Calculated properties

B2 CoFe in Pm-3m / DFT-PBE (remark: without LO-TO splitting) / highest-frequency Γ mode without LO–TO splitting: 240 cm⁻¹
TiSiO4 in Fmmm, No. 69 / DFT-PBE / E_form: -2.90 eV per atom
TiTaN in Cmmm, No. 65 / DFT-r2SCAN / near-Fermi-level density of states (DOS, window half-width ≈ 0.2 eV): 0.524 states/eV per atom
Au3AsS3 in R3c / DFT (LDA) (remark: without LO-TO splitting) / highest-frequency Γ mode without LO–TO splitting: 362 cm⁻¹